LDA on r2SCAN+rVV10 geometries run on vacuum-separated HfO2 (100) slab containing 6 cation planes and constructed from the antipolar orthorhombic structure (space group Pbca), indexed on a 10.0 × 5.2 × 5.0 Å cell, in-plane lattice relaxed, with areas as cut, bare (remark: not checked against measurements) finished: surface energy σ (mean of both faces) = 2.2 J m⁻², E_rel (reference: bulk monoclinic P21/c) = 621.5 meV per cation, total energy of the corresponding bulk phase relative to the bulk m-phase (P21/c) = 28.9 meV per cation, magnitude of the vacuum-level step across the film = 0.00 eV
PBEsol on r2SCAN+rVV10 geometries run on M-phase (P21/c) Hf0.5Zr0.5O2 (111) film with 5 layers of metal ions and vacuum on both sides, Hf and Zr in alternate planes, with 1 × (O added as a peroxide) on each face per 49 Å² cell (remark: not checked against measurements) finished: surface energy σ (mean of both faces, relative to the crystal and free O2 at 0 K) = 1.4 J m⁻², energy with respect to the bulk monoclinic (P21/c) phase and isolated O2 at 0 K = 427.1 meV per cation, ΔE_rxn for bare film + O2 → surface peroxide, per O added (negative if exothermic) = 0.175 eV, magnitude of the vacuum-level step across the film = 0.08 eV